Computed values

Formula & Symmetry & Case & Functional & Remark & Result \\
\hline
wurtzite GaN & P63mc & F on N's site next to Mn on Ga's site, in its lowest form at each charge & DFT-HSE06 & it may have changed its form; a charge isn't stable at this strain; not checked against measurements & defect level E(+1/-1) − E$_v$, (001) biaxial strain of +2% 2.965 eV \\
α-quartz SiO2 & P3221 & B on Si's site next to Hf on Si's site, in its lowest form at each charge & DFT-HSE06 & the supercell may bias an open shell's anisotropy; it may have changed its form; not checked against measurements & defect level E(0/-1) − E$_v$, (001) biaxial strain of +2% 1.977 eV \\